{"compound": "amorphous In-Ga mixed oxide with a molar In-to-Ga ratio of 2:1", "system": "In atom (bonded to 6 O; 3.21 Å from the defect) at an O vacancy holding one H (charge -1; as H on metal; the missing O was bonded to 1 In and 2 Ga; nearest metals Ga at 1.7 Å, Ga at 1.9 Å, In at 1.9 Å, In at 3.2 Å and In at 3.3 Å)", "method": "r²SCAN", "remark": "not checked against measurements; a learned potential made the glass; it may ionize in a larger cell; metals trap two of the electrons, and in HSE06 such forms are almost never as stable as charge +1; without the cell's charged background, about 0.2 eV higher per unit of positive charge; with the core hole its sign may differ", "initial-state ΔBE(In 1s) vs. the In mean in the defect-free film [eV]": 0.11, "initial-state indium 1s core-electron binding energy minus that of the same atom without the defect [eV]": -0.16}
{"compound": "amorphous In-Zn mixed oxide with a molar In-to-Zn ratio of 5:1", "system": "In atom (neighbours O at 2.13, 2.15, 2.16, 2.18, 2.25 and 2.26 Å; nearest metal In at 3.20 Å; 2.8 Å from the defect) at interstitial H (charge +1; as a hydroxyl; nearest metals In at 2.6 Å, In at 2.7 Å, In at 2.8 Å, In at 2.9 Å and In at 3.0 Å)", "method": "r²SCAN", "remark": "not checked against measurements; a learned potential made the glass; without the cell's charged background, about 0.2 eV higher per unit of positive charge; with the core hole its sign may differ", "initial-state ΔBE(In 1s) vs. the In mean in the defect-free film [eV]": -0.01, "initial-state indium 1s core-electron binding energy minus that of the same atom without the defect [eV]": 0.26}